Calculated properties

According to DFT (r2SCAN), Ir at the vanadium position in alpha-V$_{2}$O$_{5}$ in #59 (substituted fraction x = 1/8) has a lattice constant a of 3.562 Å, a lattice constant b of 11.80 Å, a lattice constant c of 4.198 Å, a mean distance from the doped site to its 5 nearest neighbours of 1.924 Å and a change in volume per atom of -1.076 %.
At the r2SCAN+SOC level, tetragonal Sc$_{4}$AsPSb$_{2}$ in #123 shows a volume of 22.6 Å³/atom.
At the DFT (PBEsol) level, Ca at the Mg position in tetragonal MgNiAu$_{6}$ in #123 (substituted fraction x = 1/4) shows a substitution energy of -0.05 eV.
At the SevenNet-l3i5 (machine-learned potential) level, neutral Ag on the Te site (4-fold site) in tetragonal V$_{4}$AgTe$_{8}$ in #119 (26-atom host supercell, chemical potentials taken from the elemental phases) shows a formation energy of 1.46 eV.
At the DFT (LDA) level, the (100) surface of CsAuSe3 in C2/c (9.1 Å film) (remark: doubtful: it includes the strain energy of another functional's geometry) shows a surface energy of 0.29 J/m2.
At the rVV10 level, trigonal Sn$_{3}$S$_{5}$Se in #157 shows a volume of 24.2 Å³/atom.
According to DFT (r2SCAN), a slab cut parallel to the (10$\bar{1}$0) plane of Y$_{3}$RhGa$_{3}$Sn$_{2}$ (slab thickness of about 12 Å, indexed in the ordered cell, Sn atoms nearest the surface replaced with Si) has a work function of 3.14 eV.
At the hybrid DFT (HSE06) level, Pb at the Al position (site 2 of 3) in tetragonal Ti$_{4}$MoAl$_{3}$ in #123 (substituted fraction x = 1/12) shows a density of states within about 0.4 eV of the Fermi level of 0.569 states/eV per atom.